* monoclinic BaO7Si3 (P2_1, #4): derived from the study of a defect (r2SCAN, against HSE06's band edges), and from the study of self-trapping (r2SCAN, with the carrier's self-interaction removed) energy change on substituting a proton for a hole -1.55 eV
* α-B3LaO6: derived from the study of a defect (r2SCAN, against HSE06's band edges), and from the study of self-trapping (r2SCAN, with the carrier's self-interaction removed) energy change on substituting a proton for a hole -1.25 eV